Computed values

[HSE06 on r2SCAN geometries] 4H-SiC:Tl (P63mc, [Tl] = 3.0×10²¹ cm⁻³, 6.25% of Si sites), periodic array of neutral dopants, site beside 4 C (hexagonal), at the undoped r2SCAN lattice, site symmetry 3m, no spin-orbit coupling (remark: not checked against measurements; another form is close in energy, and other methods may prefer it; the conduction band edge is ill-defined): shift on doping of the fourth-lowest level into which the conduction band edge splits (minority spin) = 0.709 eV, spectral weight of the fourth-lowest level into which the conduction band edge splits (minority spin) = 10 %